At the hybrid DFT (HSE06) level, an O vacancy in a stack of monoclinic HfO2(010) between TiN(001) electrodes with 3.7 more O per nm² (4.3 Å from the electrode's outer plane at interface 2, in the monoclinic HfO2, at a site bonded to 4 Hf, 9.4×10¹³ per cm²) (remark: one site in one model; includes a wider rearrangement of the stack; not checked against measurements) shows a defect formation energy at the electrode Fermi level, referenced to O$_2$ molecules of 5.44 eV, a scavenging energy to move this site's O into the electrode (negative if favourable), on an inner site of the electrode's N, which is pushed towards the interface or into it of 6.46 eV, a gettering energy of this site's O at pre-existing N vacancies in the electrode (negative = favorable) of 1.63 eV and a relocation energy of oxygen from this site to the nearest interface (negative if favorable) of 3.20 eV.